First-principles data

compound, system, functional, remark, result
clean Cu(111) surface, "HfCl4 adsorbed on a full inhibitor layer of phenylphosphonic acid (bound by PhPO3H2 → PC6H6O3* + ½ H2; 4.7 per nm²), less one molecule per cell,, cell footprint 1.48 nm², gas pressure set to 10 Pa", transition-state theory on optB88-vdW//r2SCAN+rVV10, not checked against measurements; it binds more strongly between the inhibitors; with estimated vibrations, "base-10 logarithm of the equilibrium fractional coverage of the intact adsorbate at 250 °C, without reactions -6.5"
α-cristobalite SiO₂(101) surface with a single-silanol density of 4.9 nm⁻², "MoCl5 adsorbed on a full inhibitor layer of (dimethylamino)trimethylsilane (bound by SiMe3(NMe2) + H* → SiC3H9* + C2H7N; 2.5 per nm²), less one molecule per cell,, cell footprint 1.63 nm², gas pressure set to 10 Pa", transition-state theory on r2SCAN+rVV10, not checked against measurements; with estimated vibrations, "base-10 logarithm of the equilibrium fractional coverage of the intact adsorbate at 400 °C, without reactions -7.8"
clean W(110) surface, "tetrakis(dimethylamido)hafnium adsorbed on a full inhibitor layer of benzoic acid (bound by PhCOOH → C7H5O2* + ½ H2; 2.0 per nm²), cell footprint 1.48 nm², gas pressure set to 10 Pa", transition-state theory on rev-vdW-DF2//r2SCAN+rVV10, not checked against measurements; with estimated vibrations, "base-10 logarithm of the equilibrium fractional coverage of the intact adsorbate at 250 °C, without reactions -8.8"
a-HfO₂ (F coverage: 6.7 nm⁻²), "HfCl4 adsorbed, cell footprint 1.19 nm², gas pressure set to 10 Pa", transition-state theory on HSE06-D3(BJ)//r2SCAN+rVV10, not checked against measurements; includes a rearrangement of the surface; one patch of a glass that a learned potential made; the slab has a lower form, "base-10 logarithm of the equilibrium fractional coverage of the intact adsorbate at 250 °C, without reactions 0.0"